Computed values

| compound | case | theory | remark | net s spin on the atom (in its PAW sphere) [electrons] | net p spin on the atom (in its PAW sphere) [electrons] |
|---|---|---|---|---|---|
| a-InGaO (In:Ga = 1:2) | O atom (neighbours Ga at 1.84 Å (which has 4 O), Ga at 1.91 Å (5 O), Ga at 1.93 Å (3 O); 2.57 Å from the defect) at an O vacancy with one H 2.4 Å away (charge 0; as H on metal; the missing O was bonded to 2 In and 1 Ga; the metals nearest to the vacant site are Ga at 1.7 Å, In at 2.0 Å, In at 2.6 Å, In at 3.1 Å and Ga at 3.5 Å) | LAK on r2SCAN geometries | a learned potential made the glass; this form is never the stable one in HSE06 | 0.007 | 0.050 |